Formula; Symmetry; lab value; Functional; Formation energy [eV/atom]
Fe2Sc6Te; #71; -; r2SCAN; -0.24
CeCuBr6; C2/m; -; r2SCAN+rVV10; -1.19
F8PbSr3; #139; -; r2SCAN; -3.82
manganese(II) phosphate; #14; Mn3(PO4)2 (phase not stated): formation enthalpy = -3116.7 kJ/mol (298 K); r2SCAN+U; -2.42
Ba2Hf3Se8; C2/m; -; r2SCAN+rVV10; -1.78
In3NpSc2Se6; #12; -; r2SCAN+rVV10; -1.32
Zr2In3; P4/m; -; r2SCAN; -0.42
Ta3V8Mo; P3m1; -; r2SCAN; -0.12
B2Rh3Sr; #191; -; r2SCAN; -0.61
KAgCmTe3; #63; -; r2SCAN+rVV10; -1.01
barentsite (Na7Al(CO3)2(HCO3)2F4); -; -; r2SCAN; -2.14
HgZnCr2O8; P-3m1; -; r2SCAN; -1.50